Nb2TaO8 (P-1, #2) | HSE | calculated minimum vertical gap between the valence and conduction bands: 4.19 eV
CrTa5N3 (Cm) | r²SCAN | net magnetic moment μ: 0.00 μ_B/atom
Ru2Cd2O7 (Fd-3m, #227) | r²SCAN | energy change from FM to the most stable non-FM ordering: -129 meV per magnetic atom
CrNb4C4 (I4/m, #87) | GGA-PBEsol | bulk modulus K: 257 GPa
K2Se2O7 (C2) | r²SCAN | volume: 18.8 Å³/atom
Pb2O3 (lead sesquioxide) (P2_1/c, #14) | r²SCAN+rVV10 | formation energy per atom: -1.15 eV per atom; vs observed: formation enthalpy = -491.7 kJ/mol (298 K)
Al15GaCu4La5 (I4, #79) | r²SCAN | volume: 19.8 Å³/atom
Fe5Al8 (I-43m) | r²SCAN | shear modulus μ: 55 GPa | E-modulus: 145 GPa
Al3O4(OH) (Cc) | the RPA on the volume (on r²SCAN's orbitals) | V_0 (RPA): 8.11 Å³/atom
Fe6La4O15 (Cm, #8) | r²SCAN | mass density: 5.53 g cm⁻³ | ΔE vs. competing phases: 63 meV atom⁻¹ | cohesive energy (E_coh): 5.96 eV per atom
CuMn4Ge (P4/mmm, #123) | r²SCAN | highest magnetic moment on any atom: 3.69 μ_B | spontaneous magnetization: 0.00 T | absolute DOS spin polarization at E_F: 0.00 % | energy change from FM to the most stable non-FM ordering: -199 meV per magnetic atom
SrFe2OS2 (Pmmn) | HSE | calculated VBM–CBM gap: 2.51 eV
Al3Pt2Si (Pn-3m, #224) | GGA-PBEsol | shear modulus μ: 45 GPa | E-modulus: 124 GPa
B5O3N3 (Ama2), (011) surface | r²SCAN (remark: may be polar) | surface energy γ: 1.52 J/m^2
Sn2Ru4CoMn (P4/mmm, #123) | r²SCAN | bulk modulus K: 206 GPa
CuTi2Te4 (Fd-3m), (311) surface | r²SCAN | surface energy γ: 0.48 J/m^2
ordered Rb0.5Li0.5O (C2/m, #12) | AFQMC on cohesion (with the RPA's size correction) | cohesive energy from auxiliary-field quantum Monte Carlo: 3.37 eV per atom | correlation share of E_coh: 51 %
SiO2 (R-3), (10-10) surface | r²SCAN+rVV10 | surface energy γ: 1.48 J/m^2; vs observed: SiO2 (quartz, P3121): surface energy = 1.03 J/m² ((10-10) face)
ordered BeTe0.75Se0.25 (P-4m2, #115) | AFQMC on the volume (with the RPA's size correction) | bulk modulus from auxiliary-field quantum Monte Carlo: 67 GPa | V_0 (AFQMC): 20.92 Å³/atom | relative AFQMC correction to the equilibrium volume: -1.4 %
ReCr3O8 (P-3m1, #164) | r²SCAN (remark: the magnetic order is undecided) | net magnetic moment μ: 0.00 μ_B/atom
NiBe3O5 (Cmc2_1, #36) | r²SCAN | mass density: 4.08 g cm⁻³ | ΔE vs. competing phases: 168 meV atom⁻¹ | cohesive energy (E_coh): 5.48 eV per atom | electronic DOS g(E_F): 0.12 per eV per atom
VPd2LaO6 (Pnma, #62) | r²SCAN | net magnetic moment μ: 0.00 μ_B/atom
RuTa2O7 (P21/c) | r²SCAN+rVV10 | volume: 11.4 Å³/atom
SnFe2CuC2O4F12 (C2/c, #15) | r²SCAN+rVV10 | magnetisation with non-collinear order allowed: 0.14 T | ΔE = E(FM) − E(lowest order, noncollinear included): 84 meV per magnetic atom